Computed values

We ran r²SCAN ΔSCF on an O atom (neighbours Ga at 1.88 Å (which has 6 O), Ga at 1.92 Å (5 O), Zn at 1.94 Å (4 O), Zn at 2.37 Å (5 O)) in amorphous mixed oxide of indium, gallium and zinc in the atomic proportions 3:2:1 (pristine structure from quench run 6) (remark: not checked against measurements; a learned potential made the glass) and found that its O 1s XPS binding energy shift vs. the mean over O atoms in the defect-free film is 0.06 eV.

We ran RPBE on r²SCAN geometries on Hf diffusion by exchange with a vacancy in TiSi (space group Pnma) (on the Ti site, paired with a V_Ti, axes b < c < a) (remark: the same calculation in r2SCAN missed its lab check) and found that its activation energy of diffusion at a fixed vacancy concentration is 3.21 eV.

When a free-standing (111) film of 5 cation layers cut from non-polar orthorhombic (Pbcn) HfO2 (indexed on a 4.9 × 5.7 × 5.2 Å cell, with 2 H2O taken up on each face per 48 Å² cell) is calculated with r²SCAN+rVV10 (remark: this method missed its lab check; the bare film is only metastable; it may have no barrier to the lower form; only metastable), the mean H2O uptake energy per molecule, relative to the adsorbate-free film (negative if downhill) is -2.014 eV.

We ran PBEsol ΔSCF on r²SCAN+rVV10 geometries on a surface Rh atom (bonded to 9 Rh, and to F of the adsorbate; level with the adsorbate-free surface's top heavy atom; one of 5 alike) beside the adsorbed product of the step WF6 → WF5* + F* on bare Rh(111) (coverage 1.01 per nm²) (remark: its lab check passed, but had no case like this; the product may have lower forms) and found that its Rh 3d5/2 core-level binding energy relative to EF (calibrated against one experimental peak) is 306.86 eV and its XPS chemical shift of Rh 3d5/2 from the substrate component is -0.36 eV.

We ran LAK on r²SCAN geometries on an O atom (bonded to 4 Zn; 3.43 Å from the defect) at interstitial H (charge +1; as a hydroxyl; nearest metals Ga at 2.4 Å, Zn at 2.4 Å, Zn at 2.5 Å, Zn at 2.9 Å and Zn at 3.0 Å) in amorphous Ga-Zn mixed oxide with a molar Ga-to-Zn ratio of 1:2 (remark: such values missed their lab check; a learned potential made the glass; includes a lasting rearrangement of the glass; the sign means little, as η is near 1) and found that its nuclear quadrupole coupling constant C_Q of ¹⁷O is 1.43 MHz.

When [CrO2(C6H7O7)(OH)] in aqueous solution (tetrahedral, singlet, ligand bound by 1 alcohol O, protonated at carboxyl O ×3; ligand, in any protonation state: citrate) is calculated with B3LYP-D4/C-PCM with no outer waters, the highest harmonic frequency is 3726 1/cm.

We ran PBEsol ΔSCF on r²SCAN+rVV10 geometries on a Cl atom (bonded to Si; accepting an H bond from O) of intact adsorbed SiHCl3 on ZnO(0001) (wurtzite, hydroxylated, 5.6 bridging OH/nm²) (surface coverage 0.92 nm⁻²) (remark: its lab check passed, but had no case like this; the slab has an unscreened polarization field; the slab's own field lowers the top's lines by roughly 0.2 eV against the substrate's; at best metastable, as a reacted form is lower; a bond of the surface opens) and found that its Cl 2p3/2 BE (vs. E_vac of the adsorbate-free surface, one-point calibration to experiment) is 202.21 eV.

We ran rev-vdW-DF2//r²SCAN+rVV10 on the reaction H(g) → H(surface) on MoS2 monolayer with an H adatom density of 5.7 nm⁻² (surface unit cell of 1.40 nm²) (remark: not checked against measurements; a rebuilt layer, which a real surface needn't reach; its electronic state is in doubt) and found that its average reaction energy from zero to this coverage is -1.37 eV.

When the reaction CH3CH(CH3)OH* → CH3CH(CH3)O* + H* on Ru(0001) precovered with 2.0 CH2CHCHCH2 per nm² (1.02 nm² cell) is calculated with r²SCAN+rVV10//rev-vdW-DF2 (remark: the same calculation in rev-vdW-DF2 missed its lab check on clean surfaces' barriers; any barrier to entering the layer is left out), the transition-state energy referenced to the vapor-phase reactant is -0.27 eV.

When S on Si's site near the interface of pseudomorphic Si0.75Ge0.25 on Si(001) (Δz = 2.1 Å into Si from interface 1, site with coordination 4 (all Si)) is calculated with HSE06 hybrid DFT (remark: one site in one model), the total spin moment in charge state +2 is 0.00 μ_B, the shortest bond length of the S atom, to Si, charge state +2 is 2.411 Å and the q_IAO(S), charge state +2 is -0.08 e.

When the reaction CHC* → CH* + C* on Mo/Si-terminated tetragonal MoSi2(110) is calculated with r²SCAN+rVV10//rev-vdW-DF2 (remark: the same calculation in rev-vdW-DF2 missed its lab check), the barrier height from the adsorbed reactant to the transition state is 1.09 eV.

We ran r2SCAN meta-GGA on rock-salt GaN co-doped with 6.25 at.% Mg and 2.08 at.% Mo (cation basis) (zero pressure, one Ga44Mg3MoN48 SQS) (remark: not checked against measurements) and found that its lattice constant a is 4.233 Å.

When Ir(c-CCHCHCHCH)(CH2CHCHCH2)* → Ir(CH2CHCHCH2)* + c-CCHCHCHCH* on Ir(211) is calculated with harmonic transition-state theory on rev-vdW-DF2 (remark: this method missed its lab check on barriers; an adsorbate's ring lies on the surface, and has nearly left its metal), the log10 k_fwd (s⁻¹) at 200 °C is -1.8, the log10 k_fwd (s⁻¹) at 300 °C is 0.9 and the log10 k_fwd (s⁻¹) at 400 °C is 2.8.

When oxidation of the Ge-Ge bond of cluster-model germanium, Ge(GeH3)3-GeH3, by H2O2 with added F⁻ in water (concerted oxidation pathway, 3 extra explicit waters, 1 mol L⁻¹ pre-associated etchant) is calculated with ωB97M-V/SMD//B3LYP-D4 (remark: this method missed its lab check; ωB97M-V's barriers for Ge and SiGe are far above those from measured etch rates), the free energy of activation ΔG_act (25 °C, max. rise from reactants or any prior minimum) is 160.8 kJ/mol and the log10 of the Eyring rate constant per bond (s⁻¹) at 25 °C and 1 M preassociated etchant is -15.4.

When a random distribution of Cu on the Ni sublattice of NiSi (space group Pnma) (concentration 24% on the nickel sublattice, 12.0 per 100 sites overall, frozen ions, orientationally averaged) is calculated with r²SCAN + Kubo-Greenwood on PBEsol geometries (remark: a cell changed shape, which a film might not allow), the residual resistivity ρ0 is 16.7 μΩ-cm and the concentration-normalised residual resistivity of the defects is 1.4 μΩ cm per % of sites.

When interstitial O atom in the vicinity of the a-Al2O3/a-SiO2 interface (3.4 Å from interface 1 on the a-Al2O3 side, q = +1: 1 O + 1 Si neighbours, q = -2: 2 Si neighbours) is calculated with r2SCAN meta-GGA (remark: one site in one model; includes a wider rearrangement of the stack; the defect moves or rebonds away from this site; not converged with the cell's size; an unsure charge correction; its depth differs with its charge; the same calculation in HSE06 missed its lab check), the effective correlation energy U (negative for negative-U behavior), charge state -1 is -2.41 eV.